Simulation summary

- ZrTiN2 [P4/mmm]: DFT (PBEsol) (remark: doubtful: it includes the strain energy of another functional's geometry) ΔE (vs. P-6m2 phase) -50.05 meV per atom
- CoPd [Pm-3m, no. 221]: rSCAN (remark: doubtful: it includes the strain energy of another functional's geometry) ΔE (vs. P-6m2 phase) 17.17 meV per atom
- InSe (indium monoselenide) [F-43m, no. 216]: WC (remark: doubtful: it includes the strain energy of another functional's geometry) ΔE (vs. P-6m2 phase) 259.6 meV per atom
- AlN (aluminum nitride) [F-43m, no. 216]: rVV10 ΔE (vs. P-6m2 phase) -422.0 meV per atom
- B2 TiCo [Pm-3m, no. 221]: MEAM (force field) ΔE (vs. P-6m2 phase) -109.4 meV per atom
- GaS (gallium(II) sulfide) [P6₃/mmc, no. 194], started as NiAs type: DFT (PBEsol) (remark: doubtful: it includes the strain energy of another functional's geometry) ΔE (vs. P-6m2 phase) 249.9 meV per atom
- CdZnS₂ [R3m, no. 160]: DFT-LDA ΔE (vs. P-6m2 phase) -185.7 meV per atom
- w-boron nitride [P6₃mc, no. 186]: r2SCAN meta-GGA (remark: doubtful: it includes the strain energy of another functional's geometry) ΔE (vs. P-6m2 phase) 91.87 meV per atom
- InGaN₂ [I-42d, no. 122]: PBEsol+D3(BJ) (remark: doubtful: it includes the strain energy of another functional's geometry) ΔE (vs. P-6m2 phase) -245.0 meV per atom
- NiFe [Pm-3m]: MEAM (force field) ΔE (vs. P-6m2 phase) 21.01 meV per atom
- GaScN₂ [P-4m2, no. 115]: DFT (PBEsol) ΔE (vs. P-6m2 phase) -4.08 meV per atom
- 2H-silicon carbide [P6₃mc, no. 186], started as wurtzite: DFT (PBEsol) (remark: doubtful: it includes the strain energy of another functional's geometry) ΔE (vs. P-6m2 phase) -559.2 meV per atom
- BeSiN₂ (beryllium silicon nitride) [P3m1, no. 156]: DFT (PBE) ΔE (vs. P-6m2 phase) -920.0 meV per atom
- TiAl [R-3m]: SevenNet-l3i5 (machine-learned potential) ΔE (vs. P-6m2 phase) 1.05 meV per atom
- NiCu [Pm-3m]: EAM (force field) ΔE (vs. P-6m2 phase) 63.36 meV per atom
- TiTa [Cmmm, no. 65]: DFT (PBEsol) (remark: doubtful: it includes the strain energy of another functional's geometry) ΔE (vs. P-6m2 phase) -97.69 meV per atom